{"formula": "MnOHCl", "sg": "Pnma, #62", "xc": "r²SCAN+U+rVV10", "EFG tensor eigenvalue Vzz for Mn [×10²¹ V/m²]": 3.31, "electric field gradient asymmetry η at the manganese nucleus": 0.55, "abs(CQ) for Mn [MHz]": 26.4, "highest NQR transition frequency for Mn [MHz]": 7.53, "EFG tensor eigenvalue Vzz for O [×10²¹ V/m²]": 11.0, "electric field gradient asymmetry η at the oxygen nucleus": 0.11}
{"formula": "C8H6O3W", "sg": "P21/c", "xc": "r²SCAN+rVV10", "EFG tensor eigenvalue Vzz for W [×10²¹ V/m²]": 8.14, "electric field gradient asymmetry η at the tungsten nucleus": 0.46}
{"formula": "ZnAu3Pd4", "sg": "I4/mmm, #139", "xc": "DFT (r2SCAN)", "EFG tensor eigenvalue Vzz for Pd [×10²¹ V/m²]": -2.12, "electric field gradient asymmetry η at the palladium nucleus": 0.17, "abs(CQ) for Pd [MHz]": 33.8, "highest NQR transition frequency for Pd [MHz]": 10.1, "EFG tensor eigenvalue Vzz for Zn [×10²¹ V/m²]": -0.67, "electric field gradient asymmetry η at the zinc nucleus": 0.00}
{"formula": "Y5Si2As2", "sg": "Cmce, #64", "xc": "DFT (r2SCAN)", "EFG tensor eigenvalue Vzz for Si [×10²¹ V/m²]": 3.25, "electric field gradient asymmetry η at the silicon nucleus": 0.08, "EFG tensor eigenvalue Vzz for As [×10²¹ V/m²]": -2.19, "electric field gradient asymmetry η at the arsenic nucleus": 0.76, "abs(CQ) for As [MHz]": 16.5, "highest NQR transition frequency for As [MHz]": 9.00}
{"formula": "Pd2PtSn4", "sg": "R-3m", "xc": "DFT (r2SCAN)", "EFG tensor eigenvalue Vzz for Pd [×10²¹ V/m²]": -4.69, "electric field gradient asymmetry η at the palladium nucleus": 0.00, "abs(CQ) for Pd [MHz]": 74.8, "highest NQR transition frequency for Pd [MHz]": 22.4}
{"formula": "GaLi4F7", "sg": "F-43m, #216", "xc": "DFT (r2SCAN)", "EFG tensor eigenvalue Vzz for Li [×10²¹ V/m²]": 0.053, "electric field gradient asymmetry η at the lithium nucleus": 0.00, "abs(CQ) for Li [MHz]": 0.051, "highest NQR transition frequency for Li [MHz]": 0.025, "EFG tensor eigenvalue Vzz for Ga [×10²¹ V/m²]": 0.00}
{"formula": "Bi2NaRb5", "sg": "P63/mmc, #194", "xc": "r²SCAN+rVV10", "EFG tensor eigenvalue Vzz for Na [×10²¹ V/m²]": -3.11, "electric field gradient asymmetry η at the sodium nucleus": 0.00, "abs(CQ) for Na [MHz]": 7.82, "highest NQR transition frequency for Na [MHz]": 3.91, "EFG tensor eigenvalue Vzz for Bi [×10²¹ V/m²]": 9.34, "electric field gradient asymmetry η at the bismuth nucleus": 0.00}
{"formula": "La3Mn4Si4", "sg": "I-43m", "xc": "DFT (r2SCAN)", "EFG tensor eigenvalue Vzz for La [×10²¹ V/m²]": -21.9, "electric field gradient asymmetry η at the lanthanum nucleus": 0.00, "abs(CQ) for La [MHz]": 109, "highest NQR transition frequency for La [MHz]": 23.4, "EFG tensor eigenvalue Vzz for Mn [×10²¹ V/m²]": -3.74, "electric field gradient asymmetry η at the manganese nucleus": 0.00}